{"formula": "HgAu3Pd4", "sg": "Im-3m, No. 229", "xc": "PBE", "ΔH_f [eV per atom]": -0.13}
{"formula": "Sn2PtSrSb", "sg": "I4mm, No. 107", "xc": "r2SCAN", "ΔH_f [eV per atom]": -0.67}
{"formula": "Sc5As3P", "sg": "P4/nmm, No. 129", "xc": "r2SCAN", "ΔH_f [eV per atom]": -1.44}
{"formula": "PtMn2Ge", "sg": "P4/mmm, No. 123", "xc": "r2SCAN", "ΔH_f [eV per atom]": -0.43}